{"compound": "V3Ru", "space_group": "Cmcm", "system": "(001) surface, 4.2 Å film", "method": "vdW-DF3-opt1", "remark": "doubtful: it includes the strain energy of another functional's geometry", "E_surf [J m⁻²]": 3.1}
{"compound": "orthorhombic NiGe", "system": "(010) slab, slab thickness = 3.4 Å", "method": "r2SCAN meta-GGA", "E_surf [J m⁻²]": 1.3}